| crystal | symmetry | case | functional | result | experimental value |
|---|---|---|---|---|---|
| cubic RaNbO3 (radium niobium oxide) | Pm-3m | - | r²SCAN+rVV10 | density 8.64 g/cm³; energy above competing phases -24 meV/atom; cohesive energy 6.49 eV/atom; states at Fermi level 0.25 per eV per atom | - |
| tetragonal CsZr11Al3Sb2 (cesium zirconium aluminum antimonide) | P4/mmm | - | r2SCAN | density 5.71 g/cm³; energy above competing phases 143 meV/atom; cohesive energy 5.01 eV/atom; states at Fermi level 0.74 per eV per atom | - |
| monoclinic CuScTi11O24 (copper scandium titanium oxide) | P2_1/m | - | r²SCAN+U | density 3.98 g/cm³ | - |
| orthorhombic Co-Ru compound Co2Ru | Cmcm | - | r2SCAN | density 10.42 g/cm³; cohesive energy 5.06 eV/atom; states at Fermi level 1.026 per eV per atom | - |
| orthorhombic Sr2Bi2O7 (strontium bismuth oxide) | Imma | - | r²SCAN+rVV10 | density 7.10 g/cm³; cohesive energy 4.57 eV/atom | - |
| tetragonal V-Ni-Pt compound V2NiPt5 | P4/mmm | - | r2SCAN | density 16.58 g/cm³; energy above competing phases 20 meV/atom; cohesive energy 5.79 eV/atom; states at Fermi level 0.79 per eV per atom | - |
| monoclinic In8Ge7O24(CO4) | Cm | no spin | r2SCAN | density 5.69 g/cm³; cohesive energy 4.77 eV/atom | - |
| hexagonal Co-Ru-Zn compound CoRu2Zn | P-6m2 | - | r2SCAN | density 10.48 g/cm³; energy above competing phases 197 meV/atom; cohesive energy 4.56 eV/atom; states at Fermi level 0.76 per eV per atom | - |
| orthorhombic NdRu2Si (neodymium ruthenium silicide) | Cmcm | - | r²SCAN+rVV10 | density 8.46 g/cm³; energy above competing phases 25 meV/atom; states at Fermi level 0.59 per eV per atom | - |
| trigonal LiNb12C9O6 | P-31m | - | r2SCAN | density 6.65 g/cm³; energy above competing phases 108 meV/atom; cohesive energy 7.15 eV/atom; states at Fermi level 0.13 per eV per atom | - |
| tetragonal CuAlI4 (copper aluminum iodide) | I-4 | - | r²SCAN+rVV10 | density 4.68 g/cm³; energy above competing phases -24 meV/atom; cohesive energy 2.86 eV/atom | - |
| trigonal Na2Cr2O7 (sodium chromium oxide) | P-3 | - | r²SCAN+rVV10 | density 3.28 g/cm³; energy above competing phases 93 meV/atom; cohesive energy 4.58 eV/atom | Na2Cr2O7 (P-1): density 2.52 g/cm³ (286 K), cohesive energy 4730.6 kJ/mol (enthalpy of atomisation at 298 K) |
| MgIr5Ag2 | P2/m | - | r2SCAN | density 16.70 g/cm³; energy above competing phases 173 meV/atom; cohesive energy 5.34 eV/atom; states at Fermi level 0.62 per eV per atom | - |
| Mg8Ni3CdSb3Te6 | P3m1 | - | r2SCAN | density 5.50 g/cm³; energy above competing phases 58 meV/atom; cohesive energy 3.08 eV/atom; states at Fermi level 0.21 per eV per atom | - |
| tetragonal Ti-Au-Zn-Al compound Ti3Au2ZnAl6 | P4/mmm | - | r²SCAN+rVV10 | density 6.86 g/cm³; energy above competing phases 3 meV/atom; cohesive energy 4.37 eV/atom; states at Fermi level 0.42 per eV per atom | - |
| Ir7Be4Si3 | R-3m | - | r2SCAN | density 14.90 g/cm³; energy above competing phases 15 meV/atom; cohesive energy 6.38 eV/atom; states at Fermi level 0.08 per eV per atom | - |